When a (110)-oriented surface of O4Rb4Sn (space group P2_12_12_1) is calculated with r2SCAN, the ionization potential is 3.18 eV.

In the lab, CdS4Sc2 (Fd-3m) shows a band gap of 2.3 eV (spinel). We ran HSE06 on CdS4Sc2 thiospinel and found that its calculated band gap is 1.96 eV.

When BiCs2Sb (space group P2_12_12_1) is calculated with r2SCAN, the density is 4.95 g/cm³, the energy above competing phases is 8 meV/atom and the cohesive energy is 2.12 eV/atom.

When MnSe (space group P6_3/mmc) is calculated with r2SCAN, the largest atomic moment is 4.35 μB, the magnetisation is 0.00 T and the lead of parallel spins over the best other order is -129 meV per magnetic atom.

We ran r2SCAN on L21 AlCu2Sc and found that its net moment is 0.00 μB per atom.

When CuRbS3Te (space group P2_13) is calculated with r2SCAN+rVV10, the shear modulus is 6.2 GPa and the Young's modulus is 16.2 GPa.

When YZrRh (space group Pnma) is calculated with PBEsol, the volume is 21.6 Å³ per atom.

We ran r2SCAN on O4RhSr2 (space group I4_1/acd) and found that its shear modulus is 59 GPa and its Young's modulus is 153 GPa.

When CaF3Tl (space group R3c) is calculated with HSEsol, the net moment is 0.00 μB per atom.

We ran r2SCAN, harmonic on F2O2SnZn (space group Pmma) (element: Sn) and found that its root-mean-square displacement of Sn along one axis at 298 K by r2SCAN is 0.058 Å.

We ran r2SCAN on CaPt3Si (space group P4mm) and found that its resistivity at 300 K is 8.0 μΩ cm.

When ordered KTe0.5Se0.5 (space group Pnma) is calculated with an independent-particle absorption spectrum (r2SCAN, shifted to HSE06's gap), the calculated height of the onset of absorption above the band gap is 0.70 eV, the birefringence at 589 nm is 1.296 and the refractive index at 589 nm is 2.72.